Simulation summary

At the r2SCAN+U level, RbCoCrF$_{6}$ (C2/m, #12) shows a DOS effective mass m$_{d}$* of the conduction band of 4.8 m0, an electron effective density of states (Nc) at 300 K of 2.6e+20 cm⁻³, a separation between the lowest conduction band and the next one of the same spin of 0.62 eV, a separation between the spin-up and spin-down conduction band minima of 1.21 eV, a hole effective mass m$_{p}$* of 29 m0 and a m$_{h}$* (DOS) of 15 m0.

At the r2SCAN+rVV10 level, PdSe6Br2 (P-1) shows a DOS effective mass m$_{d}$* of the conduction band of 3.7 m0, an electron effective density of states (Nc) at 300 K of 1.8e+20 cm⁻³, an energy offset of the second conduction band from the first of 0.63 eV, a hole effective mass m$_{p}$* of 1.3 m0, a m$_{h}$* (DOS) of 1.5 m0 and a N$_{v}$ at 300 K of 4.8e+19 cm⁻³.

According to r2SCAN+U, KBeCrO$_{3}$ (P2$_{1}$/m, #11) has a DOS effective mass m$_{d}$* of the conduction band of 6.6 m0, an electron effective density of states (Nc) at 300 K of 4.2e+20 cm⁻³, a separation between the lowest conduction band and the next one of the same spin of 0.15 eV, a hole effective mass m$_{p}$* of 7.1 m0, a m$_{h}$* (DOS) of 6.2 m0 and a N$_{v}$ at 300 K of 3.9e+20 cm⁻³.

According to DFT (r2SCAN), CdSc$_{2}$S$_{4}$ (Fd-3m, #227) has a DOS effective mass m$_{d}$* of the conduction band of 0.31 m0, an electron effective density of states (Nc) at 300 K of 4.4e+18 cm⁻³, an energy offset of the second conduction band from the first of 0.63 eV, a hole effective mass m$_{p}$* of 0.89 m0, a m$_{h}$* (DOS) of 2.3 m0 and a N$_{v}$ at 300 K of 8.7e+19 cm⁻³.